Simulation summary

Within DFT (r2SCAN), near-interface Sn_Ga in an a-SiO2/a-InGaZnO4 stack (depth in a-InGaZnO4 = 6.3 Å, relative to interface 1) (remark: one site in one model; shallow levels aren't counted) is found to have a charge state stable throughout the band gap of amorphous InGaZnO4 of 1 e.
Sn on Ga's site with added H near the interface of amorphous Al2O3 on amorphous InGaZnO4 (6.9 Å into the amorphous InGaZnO4 from interface 1) was studied in HISS (remark: one site in one model; shallow levels aren't counted; includes a wider rearrangement of the stack), where its charge state stable throughout the band gap of amorphous InGaZnO4 equals 2 e.
defect complex of an oxygen vacancy and an added fluorine atom near the a-HfO2/a-InGaZnO4 heterointerface (depth in a-InGaZnO4 = 0.8 Å, relative to interface 1) was studied in DFT (r2SCAN) (remark: one site in one model; shallow levels aren't counted; includes a wider rearrangement of the stack), where its charge state stable throughout the band gap of amorphous InGaZnO4 equals 1 e.